DFT results

Rb$_2$Zn$_2$OS$_2$ [C2/m], neutral Zn vacancy, periodic cell with 28 atoms by GAM (remark: doubtful: the moment doesn't fit the electron count, so bands are partly filled on this k-mesh) => computed maximum bandgap in the neighbourhood of the Fermi energy 2.418 eV, computed energy of the lowest unoccupied state relative to the highest occupied state 0.000 eV
cobalt molybdenum silicide Co$_2$MoSi$_3$ [R3m] by MACE-MPA-0 (machine-learned potential) => Hill shear modulus 67.46 GPa, VRH-averaged elastic modulus E 180.5 GPa, single-crystal elastic constant C11 276.1 GPa, single-crystal elastic constant C12 126.5 GPa, single-crystal elastic constant C13 140.9 GPa, single-crystal elastic constant C33 303.9 GPa
vanadium manganese arsenide VMn$_2$As [Fm$\bar{3}$m], (110) surface plane, 4.0 Å thick layer by PBEsol (remark: doubtful) => work function 4.4 eV
Sr-Ca-Zn compound SrCa$_2$Zn$_9$ [C2/m] by r²SCAN => DOS within ~0.4 eV of E$_F$ 0.393 states/eV per atom
Al$_3$P$_2$Sb [Imm2], neutral P vacancy, periodic cell with 54 atoms by r²SCAN => average outward displacement of the defect's nearest neighbors -0.169 Å, max. displacement of host atoms 0.421 Å
Sr-Au-Zn compound SrAu$_{10}$Zn$_2$ [P$\bar{1}$], neutral native Au interstitial, 26-site supercell, all Δμ = 0 relative to the elemental phases by HSE06 (remark: doubtful: it includes the strain energy of another functional's geometry) => energy of formation 1.4 eV
zinc-blende CdSe [F-43m], Ga substituting for Cd, 1 in 16 by r²SCAN => a-axis length 6.130 Å, ⟨d$_{NN}$⟩ (dopant site, 4-fold coordination) 2.480 Å, atomic volume change ΔΩ/Ω$_0$ -0.177 %
La-Pd-Ga-Al compound La$_2$Pd$_4$GaAl$_3$ [C222], neutral Al vacancy (4-fold site), 30-site supercell, all Δμ = 0 relative to the elemental phases by HSE06 (remark: doubtful: it includes the strain energy of another functional's geometry) => energy of formation 1.9 eV